{"compound": "SrCaCdP2", "space_group": "#36", "method": "r2SCAN+rVV10", "electric field gradient (EFG) V_zz at strontium nuclei [×10²¹ V/m²]": 4.21, "EFG asymmetry (Sr)": 0.15, "modulus of the strontium nuclear quadrupole coupling e²Qq/h [MHz]": 31.0, "highest NQR transition frequency for Sr [MHz]": 5.16, "electric field gradient (EFG) V_zz at calcium nuclei [×10²¹ V/m²]": 1.36, "EFG asymmetry (Ca)": 0.25}